Simulation summary

| Compound | Symmetry | System | Method | Remark | Result |
|---|---|---|---|---|---|
| freestanding Hf0.5Zr0.5O2 membrane with (001) faces and 6 cation layers, derived from the polar oIII polymorph (Pca2_1) | - | polar axis ∥ c, alternating Hf/Zr planes, 2 HF added per face per 26 Å², +/− faces from as-cut P | r²SCAN+rVV10 | not checked against measurements; the film left that phase as it relaxed, and what it became depends on the search | excess stress per surface in the direction of the 5.04 Å cell edge (positive values tensile) -5.89 N/m; excess stress per surface transverse to the 5.04 Å cell edge (positive values tensile) -6.49 N/m; unsigned excess shear stress τ per film face along the cell's 5.04 Å side 0.00 N/m |
| non-crystalline HfO2 with 6.7 surface OH groups per square nanometer | - | (cyclopentadienyl)tris(dimethylamido)hafnium adsorbed on a full inhibitor layer of methanethiol (bound by MeSH + OH* → CH3S* + H2O; 3.3 per nm²), less one molecule per cell,, 1.19 nm² of surface per supercell | HSE06-D3(BJ)//r²SCAN+rVV10 | not checked against measurements; one patch of a glass that a learned potential made | ΔE_ads for the molecularly adsorbed state (negative = stable) -1.50 eV |
| the gas-phase dissociative electron attachment e⁻ + C2F5Br → CF3CFBr⁻ + F | - | parent molecule: bromopentafluoroethane | ωB97M-V//ωB97X-D3(BJ) | not checked against measurements | minimum energy thermochemically required for the reaction at 0 K 2.76 eV |
| SiO2(101) surface (α-cristobalite) bearing 4.9 OH/nm² as single silanols | - | reaction O-H* + SiMe3(NEt2) → O-SiMe3* + HNEt2 (first ligand exchange), slab model with a 1.63 nm² lateral cell | RPBE//r²SCAN+rVV10 | not checked against measurements | adsorption energy prior to reaction, negative for binding 0.21 eV; reaction energy after desorption of the gaseous product, relative to the separated reactants -0.76 eV; reaction energy ΔE, separated reactants → adsorbed products (before desorption) -0.50 eV; energy of desorption of the gaseous product -0.26 eV |
| wz-GaN:Zn,Nb with 33.3% Zn and 16.7% Nb as percentages of all cation sites | - | 0 GPa, one Ga24Zn16Nb8N48 quasirandom supercell, spatially uniform +P to −P switching through P6_3/mmc | r²SCAN+rVV10 | this method missed its lab check; real films switch at far lower fields | forward-switching intrinsic Ec, from the steepest gradient of the energy–polarization path 18.0 MV/cm; homogeneous-switching coercive field from the path's steepest slope, backward 21.7 MV/cm |
| perovskite CaTiO3 with 2 N for O and 1 O vacancy in 8 formula units | - | lowest arrangement found, stress-free, space group P1, pseudocubic axes a ≤ b ≤ c | r²SCAN+rVV10 | not checked against measurements; includes local shifts around the defects | average a-axis polar displacement of titanium atoms 0.014 Å; polar displacement parallel to b averaged over titanium sites 0.034 Å; avg. Ti polar shift ∥ c 0.031 Å |
| gas-phase dissociative ionization e⁻ + PhCF3 → Ph + CF3⁺ + 2 e⁻ | - | parent molecule: trifluoromethylbenzene | PBE0-D3(BJ)//ωB97X-D3(BJ) | - | minimum energy thermochemically required for the reaction at 0 K 13.62 eV |
| Pca2₁ HfO2 with Lu on 6.25% and Nb on 6.25% of the cation sites | - | fully relaxed, one Hf28Lu2Nb2O64 SQS, lowest unconstrained polarization switching pathway found for 32 f.u. | r²SCAN+rVV10 | not checked against measurements | energy barrier for polarization reversal 57.6 meV per formula unit |
| N2OSi2 | Cmc21, No. 36 | nearest-neighbor H_i–B_Si pair, spin-1/2 center with charge +1 and roughly C1 symmetry | HSE06 | - | total boron spin population -0.01 electrons; total hydrogen spin population 0.00 electrons; total nitrogen spin population 0.93 electrons; total oxygen spin population 0.08 electrons; total silicon spin population 0.00 electrons |
| gas-phase reaction Ga(vinyl)Cl2 → GaHCl2 + C2H2 | - | - | transition-state theory on ωB97M(2)//PBE0-D3(BJ) | not checked against measurements | base-10 logarithm of the high-pressure limiting rate constant (in s⁻¹) at 200 °C -15.2; base-10 logarithm of the high-pressure limiting rate constant (in s⁻¹) at 300 °C -10.2; base-10 logarithm of the high-pressure limiting rate constant (in s⁻¹) at 400 °C -6.6 |
| La-doped wurtzite Al0.75Sc0.25N with La on 12.5% of cation sites | - | zero external stress, random alloy modelled by one Al30Sc12La6N48 SQS, no domain walls | r²SCAN+rVV10 | not checked against measurements | elastic tensor component C11 240 GPa; elastic tensor component C12 133 GPa; elastic tensor component C13 116 GPa; elastic tensor component C33 219 GPa; elastic tensor component C44 76 GPa |
| MgO | Fm-3m, No. 225 | nearest-neighbor H_i–N_O pair, charge 0, C3v symmetry, atom: the defect's H, with 1 N and 3 Mg as neighbours | r2SCAN | - | largest eigenvalue of the on-site force-constant matrix (all other atoms held fixed) 41.6 eV/Å²; intermediate principal value of the onsite force-constant tensor Φii (all other atoms clamped) 5.09 eV/Å²; on-site force constant along the softest direction (all other atoms fixed) 5.05 eV/Å²; H − D isotopic difference in harmonic zero-point vibrational energy (ZPVE) 100 meV |
| the reaction Ru(PhEt)(chd)* → Ru(chd)* + PhEt* on Ru(0001) precovered with 1.3 PhEt per nm² | - | 1.59 nm² cell, PhEt: ethylbenzene, chd: 1,3-cyclohexadiene | harmonic transition-state theory on rev-vdW-DF2 | this method missed its lab check on clean surfaces' barriers; the saddle is mainly another motion than the bond's breaking; may be too fast, as any rise to the separated fragments isn't counted | log10 k_fwd (s⁻¹) at 200 °C 2.6; log10 k_fwd (s⁻¹) at 300 °C 4.5; log10 k_fwd (s⁻¹) at 400 °C 5.8 |
| the reaction Mo(N(CH3)2)4* → Mo(CH3NCH2)(N(CH3)2)3* + H* on Mo(110) precovered with 11.4 O per nm² | - | 1.75 nm² cell | optB88-vdW//rev-vdW-DF2 | the same calculation in rev-vdW-DF2 missed its lab check on clean surfaces' barriers; the layer has a lower arrangement that the search missed; it binds differently on the clean surface | transition-state destabilization relative to the clean surface, both energies referenced to the gas (positive = less stable) 1.72 eV |
| CO2 on a-Si3N4 with 4.3 NH2 and 4.3 NH per nm² | - | coverage 0.86 per nm², reacted: CH2NO2 (with NH2 from the surface, on Si) | RPBE-D3//r²SCAN+rVV10 | not checked against measurements; one small patch, and a learned potential made the glass; the surface is metastable, as it has a lower form; other products may be lower | reactive adsorption energy E_ads vs. gas-phase adsorbate (more negative = stronger binding) -0.43 eV |
| Al3Lu | Pm-3m, No. 221 | Lu_Al center | r2SCAN | - | relaxation volume in a 108-site supercell 17.0 Å³; QTAIM charge of the Lu antisite atom 1.05 e |
| gaseous CH3C(CH2)NH2 | - | 10 Pa in 100 Pa of N2 | unimolecular rate theory on ωB97M(2)//PBE0-D3(BJ) | the same calculation in ωB97M-V missed its lab check on main-group rates; faster routes may be missing | log10(k_max / s⁻¹) for total one-step unimolecular decomposition at 100 °C, with k_max an upper bound -35.9; log10(k_max / s⁻¹) for total one-step unimolecular decomposition at 200 °C, with k_max an upper bound -24.8; log10(k_max / s⁻¹) for total one-step unimolecular decomposition at 300 °C, with k_max an upper bound -17.5; log10(k_max / s⁻¹) for total one-step unimolecular decomposition at 400 °C, with k_max an upper bound -12.4; temperature for an upper-limit total one-step unimolecular decomposition rate of 0.01 s⁻¹ 765 °C |
| the reaction HCHO* → CH2* + O* on Al/Co-terminated CoAl(110) | - | - | rev-vdW-DF2 | this method missed its lab check | intrinsic activation energy of the surface step, from the adsorbed reactant 0.57 eV; energy of the activated complex relative to the reactant in the gas phase -1.17 eV |
| w-AlN | - | Mo_Al center, charge state +3, free-carrier scattering neglected, defect concentration 1 × 10²⁰ cm⁻³, directionally averaged | PBEsol (partly with r²SCAN force constants) + T-matrix and Boltzmann transport | the same calculation in r2SCAN missed its lab check on dopants that give free carriers; the defect's scattering is probably a little low; from a small supercell, whose images affect the defect strongly | phonon thermal conductivity at room temperature with defect-induced force-constant changes but no mass difference 180 W/(m K) |
| clean Si(001)-2×1 | - | reaction Ge2H6(g) → GeH3* + GeH3* (dissociative adsorption; the two halves go to facing atoms of two dimer rows) at whichever two nearby dimer atoms give the lowest path (bare Si and bare Si), 2.36 nm² cell | r²SCAN+rVV10 | a state with two lone dangling bonds may have a lower, spin-polarized form | final-state Ge–Si bond length (shorter of the two bonds formed) 2.38 Å; newly formed Ge-Si bond length in the product (longer of two) 2.38 Å |
| non-crystalline In–Ga–Zn oxide with [In]:[Ga]:[Zn] = 1:3:2 | - | Ga atom (neighbours O at 1.84, 1.89, 2.03 and 2.13 Å; H at 1.62 Å; nearest metal Zn at 2.83 Å; 1.62 Å from the defect) at an O vacancy holding one H (charge +1; as H on metal; the missing O was bonded to 3 Ga and 1 Zn; nearest metals Ga at 1.8 Å, Ga at 2.2 Å, Ga at 2.3 Å, Zn at 2.3 Å and Ga at 2.9 Å) | r²SCAN ΔSCF | not checked against measurements; a learned potential made the glass; without the cell's charged background, about 0.2 eV higher per unit of positive charge | Ga 2p core-level binding energy shift relative to the Ga average in the defect-free film 0.13 eV |
| Hf_Al at the 180° (21-30) domain wall in wurtzite AlN | - | IDB*, 1 kink/2½ cells, kinks shift with the DW step, ε_biaxial = -2% ⊥ polar axis, q = +1, 1 defect/81 Å² of DW | LDA on r²SCAN+rVV10 geometries | not checked against measurements | energy barrier for moving the defect-free domain wall over the same wall area 1.209 eV |
| non-crystalline In–Ga–Zn oxide with [In]:[Ga]:[Zn] = 5:1:6 | - | In atom (neighbours O at 2.11, 2.15, 2.16, 2.17, 2.25 and 2.29 Å; nearest metal Zn at 2.95 Å), melt-quench model no. 2, without defects | r²SCAN ΔSCF | not checked against measurements; a learned potential made the glass | In 3d core-level binding energy shift relative to the In average in the defect-free film -0.06 eV |
| elementary step AlH(CH3)2I* + * → AlH(CH3)I* + CH3* on Al-terminated Al3Ta(110) | - | - | r²SCAN+rVV10//rev-vdW-DF2 | the same calculation in rev-vdW-DF2 missed its lab check | intrinsic activation energy of the surface step, from the adsorbed reactant 0.61 eV |
| O interstitial in amorphous In-Ga-Zn-O (In:Ga:Zn = 3:2:1) | - | site with a peroxide configuration at q = 0, one O bonded to two In (2.10, 2.12 Å), the other to Zn (2.18 Å) and In (2.21 Å) | r2SCAN | a learned potential made the glass; not checked against measurements, and a related check on crystals missed; the RPA puts such levels lower in energy; one site in one model | (0/2-) defect level below the bottom of the conduction band 0.77 eV |
| gaseous aluminium monochloride (AlCl) | - | Cl atom (bonded to Al), isolated, in vacuum | r²SCAN on r²SCAN+rVV10 geometries | - | Bader atomic charge q(Cl) in the electronic ground state -0.83 e; Bader atomic charge q(Cl) in the core-hole final state, hole charge counted -0.01 e |
| non-crystalline In–Ga–Zn oxide with [In]:[Ga]:[Zn] = 2:1:3 | - | Zn atom (bonded to 4 O; to 5 O without the defect; 2.19 Å from the defect) at an O vacancy (charge +2; the missing O was bonded to 1 In, 1 Ga and 2 Zn; nearest metals Zn at 2.1 Å, Zn at 2.2 Å, In at 2.4 Å, Ga at 2.5 Å and In at 3.0 Å) | r2SCAN | such values missed their lab check; a learned potential made the glass | ⁶⁷Zn quadrupole coupling C_Q (eQV_zz/h) -10.5 MHz; quadrupolar asymmetry 0.83 |
| reaction SiCH3(a) → CH3(a) + Si(a) on NbSi2(10-12) (Si termination) | - | - | RPBE//rev-vdW-DF2 | the surface itself rearranges | intrinsic activation energy of the surface step, from the adsorbed reactant 1.82 eV |
| Si0.5Ge0.5(100), with OH on each dimer's Si and H on its Ge, on alternate sides of the row | - | recoil ejection of OH from the surface, surface-normal impulse toward the vacuum on all of OH, linked to the slab by 1 O–Si bond, its O located 0.57 Å below the uppermost atom, 1.22 nm² cell at 0 K | r²SCAN molecular dynamics | not checked against measurements | outward E_kin of OH after escape (estimate for 5.792 eV recoil) 0.20 eV; outward E_kin of OH after escape (estimate for 6.905 eV recoil) 1.53 eV |
| GaInO4Zn | P2/m, No. 10 | nearest-neighbor Si_Ga–N_O pair, Ga and Zn ordered in rows, charge +1, spin 1/2, on the O site with 2 Ga and 2 Zn at a mean 2.03 Å, about C1 symmetry, nucleus: N with 1 Si at 1.76 Å, 1 Ga at 1.99 Å and 1 Zn at 2.04 Å, part of the defect and with the most spin | PBEsol on HSE06 geometries | - | ¹⁴N isotropic hyperfine coupling constant 24.3 MHz; b(¹⁴N) in A∥ = a + 2b 33.2 MHz; quadrupolar coupling constant CQ for nitrogen-14 3.32 MHz; spin-up minus spin-down electron count in the atom's Voronoi cell 0.700 electrons |
| a Si dangling bond (backed by three O) near the interface of SiO2 on Si(001) (model 4) | - | 3.3 Å into the amorphous SiO2 from interface 1, Fermi level at the VBM of Si, against H2 molecules | HISS | one site in one model; not checked against measurements | formation energy of the charge state 0 defect from the hydrogen-passivated site 2.04 eV; formation energy of the charge state -1 defect from the hydrogen-passivated site 4.57 eV |
| amorphous Al2O3 with 7.2 OH per nm² | - | reaction Mo(MeCp)(CO)2(NO) → Mo(MeCp)(CO)(NO)* + CO (Mo(MeCp)(CO)2(NO) = dicarbonyl(methylcyclopentadienyl)(nitrosyl)molybdenum) at a full inhibitor layer of (dimethylamino)trimethylsilane (bound by SiMe3(NMe2) + H* → SiC3H9* + C2H7N; 2.7 per nm²), less one molecule per cell,, 1.11 nm² cell | ωB97M-V//r²SCAN+rVV10 | not checked against measurements; one patch of a glass that a learned potential made; the slab has a lower form | reaction energy from the separated reactants to the adsorbed products -1.15 eV; overall energy change of reaction from isolated reactants to isolated products -0.75 eV |